Calculated properties

Formula  System  Functional  Remark  Result
a-TiO2 (4.1 OH/nm²)  reaction HfCl4 → HfCl3* + Cl*, 1.46 nm² supercell, gas pressure 10 Pa  transition-state theory on r2SCAN+rVV10  this method missed its lab check on sticking probabilities; one patch of a glass that a learned potential made; other bonds change too; the product can fall back, so it assumes a further step that takes 1 s  log10 of the net rate per site in s⁻¹ at 150 °C, ignoring competing reactions -4.5; log10 of the net rate per site in s⁻¹ at 250 °C, ignoring competing reactions -3.8; log10 of the net rate per site in s⁻¹ at 350 °C, ignoring competing reactions -3.3; log10 of the net rate per site in s⁻¹ at 450 °C, ignoring competing reactions -3.1
bare TiN(100)  reaction [C2H3O2]* + WF6 → F* + [C2H3O2]WF5* at a full inhibitor layer of acetic acid (bound by AcOH → C2H3O2* + ½ H2; 5.6 per nm²), 1.78 nm² cell, gas at 10 Pa  transition-state theory on optB88-vdW//r2SCAN+rVV10  not checked against measurements; an unconfirmed saddle; its electronic state is in doubt; the adsorbed precursor is ionized, so this holds only at about one per cell; the product can fall back, so it assumes a further step that takes 1 s; with estimated vibrations  log10 of the net rate per site in s⁻¹ at 250 °C, ignoring competing reactions -7.6; log10 of the net rate per site in s⁻¹ at 400 °C, ignoring competing reactions -8.8; log10 of the net rate per site in s⁻¹ at 550 °C, ignoring competing reactions -9.5
methylated amorphous SiO2 with 2.8 Si-CH3/nm² and 1.4 OH/nm² (model of SiOCH)  reaction C6H15Si* + H2 → C6H16Si + H* at a full inhibitor layer of butyl(dimethylamino)dimethylsilane (bound by SiMe2(nBu)(NMe2) + H* → SiC6H15* + C2H7N; 0.7 per nm²), 1.45 nm² supercell, gas pressure 10 Pa  transition-state theory on r2SCAN+rVV10  this method missed its lab check on layers' densities and losses; one patch of a glass that a learned potential made; the slab may have a lower form  log10 of the net rate per site in s⁻¹ at 150 °C, ignoring competing reactions -28.4; log10 of the net rate per site in s⁻¹ at 250 °C, ignoring competing reactions -22.5; log10 of the net rate per site in s⁻¹ at 350 °C, ignoring competing reactions -18.5; log10 of the net rate per site in s⁻¹ at 450 °C, ignoring competing reactions -15.6
clean tungsten (110) surface  reaction [C5H7O2]* + HfCp2Me2 → Me* + [C5H7O2]Hf(C5H5)2Me* (HfCp2Me2 = bis(cyclopentadienyl)dimethylhafnium) at a full inhibitor layer of acetylacetone (enol) (bound by Hacac → C5H7O2* + ½ H2; 2.7 per nm²), 1.48 nm² supercell, gas pressure 10 Pa  transition-state theory on r2SCAN+rVV10  not checked against measurements; an unconfirmed saddle; with estimated vibrations  log10 of the net rate per site in s⁻¹ at 150 °C, ignoring competing reactions -22.9; log10 of the net rate per site in s⁻¹ at 250 °C, ignoring competing reactions -19.2; log10 of the net rate per site in s⁻¹ at 350 °C, ignoring competing reactions -16.8
clean ruthenium (0001) surface  reaction Hf(NMe2)4 → C8H23HfN4* + H* (by C-H scission; Hf(NMe2)4 = tetrakis(dimethylamido)hafnium) at a full inhibitor layer of pyridine (bound by pyridine → pyridine*; 2.5 per nm²), less one molecule per cell,, 1.57 nm² supercell, gas pressure 10 Pa  transition-state theory on rev-vdW-DF2//r2SCAN+rVV10  not checked against measurements; assumes that the H is carried off; other bonds change too; the inhibitors move aside, over an unknown barrier; with estimated vibrations  log10 of the net rate per site in s⁻¹ at 150 °C, ignoring competing reactions 3.2; log10 of the net rate per site in s⁻¹ at 250 °C, ignoring competing reactions 1.3; log10 of the net rate per site in s⁻¹ at 350 °C, ignoring competing reactions 0.1
a-HfO2 (6.7 OH/nm²)  reaction O-H* + Ru(tmm)(CO)3 → O-Ru(CO)3(tmm·H)* (Ru(tmm)(CO)3 = tricarbonyl(trimethylenemethane)ruthenium) at a full inhibitor layer of bis(dimethylamino)dimethylsilane (bound by SiMe2(NMe2)2 + H* → SiC4H12N* + C2H7N; 1.7 per nm²), 1.19 nm² supercell, gas pressure 10 Pa  transition-state theory on r2SCAN+rVV10  not checked against measurements; one patch of a glass that a learned potential made; the product can fall back, so it assumes a further step that takes 1 s; with estimated vibrations  log10 of the net rate per site in s⁻¹ at 150 °C, ignoring competing reactions -27.3; log10 of the net rate per site in s⁻¹ at 250 °C, ignoring competing reactions -24.8; log10 of the net rate per site in s⁻¹ at 350 °C, ignoring competing reactions -23.2
amorphous Si3N4 with 4.3 NH2 and 4.3 NH per nm²  reaction N-H* + MoO2(acac)2 → N-MoO2(acac)* + Hacac (MoO2(acac)2 = bis(acetylacetonato)dioxomolybdenum), 2.33 nm² cell, gas at 10 Pa  transition-state theory on HSE06-D3(BJ)//r2SCAN+rVV10  r2SCAN+rVV10 missed its lab check on sticking probabilities; a lower path may exist; its edge-sharing tetrahedra may be unusually reactive; one patch of a glass that a learned potential made; the slab has a lower form  log10 of the net rate per site in s⁻¹ at 150 °C, ignoring competing reactions 4.1; log10 of the net rate per site in s⁻¹ at 250 °C, ignoring competing reactions 3.7; log10 of the net rate per site in s⁻¹ at 350 °C, ignoring competing reactions 2.8; log10 of the net rate per site in s⁻¹ at 450 °C, ignoring competing reactions 2.0
a-Al2O3 (7.2 OH/nm²)  reaction O-H* + SiHCl3 → O-SiHCl2* + HCl, 1.11 nm² supercell, gas pressure 10 Pa  transition-state theory on r2SCAN+rVV10  this method missed its lab check on sticking probabilities; includes a surface proton's move; one patch of a glass that a learned potential made; other bonds change too; the slab has a lower form  log10 of the net rate per site in s⁻¹ at 150 °C, ignoring competing reactions 4.3; log10 of the net rate per site in s⁻¹ at 250 °C, ignoring competing reactions 4.3; log10 of the net rate per site in s⁻¹ at 350 °C, ignoring competing reactions 4.2; log10 of the net rate per site in s⁻¹ at 450 °C, ignoring competing reactions 4.2
clean molybdenum (110) surface  reaction Hf(NMe2)4 → C8H23HfN4* + H* (by C-H scission; Hf(NMe2)4 = tetrakis(dimethylamido)hafnium) at a full inhibitor layer of acetylacetone (enol) (bound by Hacac → C5H7O2* + ½ H2; 3.3 per nm²), less one molecule per cell,, 1.54 nm² supercell, gas pressure 10 Pa  transition-state theory on optB88-vdW//r2SCAN+rVV10  not checked against measurements; assumes that the H is carried off; from a constrained structure, not a true saddle; with estimated vibrations  log10 of the net rate per site in s⁻¹ at 150 °C, ignoring competing reactions -4.3; log10 of the net rate per site in s⁻¹ at 250 °C, ignoring competing reactions -4.7; log10 of the net rate per site in s⁻¹ at 350 °C, ignoring competing reactions -4.9
clean copper (111) surface  reaction Ru(tmm)(CO)3 → Ru(CO)3* + tmm* (Ru(tmm)(CO)3 = tricarbonyl(trimethylenemethane)ruthenium) at a full inhibitor layer of CF3COOH (bound by CF3COOH → C2O2F3* + ½ H2; 6.1 per nm²), 1.48 nm² supercell, gas pressure 10 Pa  transition-state theory on rev-vdW-DF2//r2SCAN+rVV10  not checked against measurements; a surface atom is drawn up, over an unknown barrier; from a constrained structure, not a true saddle; the final products' energy is unknown; with estimated vibrations  log10 of the net rate per site in s⁻¹ at 150 °C, ignoring competing reactions -37.6; log10 of the net rate per site in s⁻¹ at 250 °C, ignoring competing reactions -30.5; log10 of the net rate per site in s⁻¹ at 350 °C, ignoring competing reactions -25.6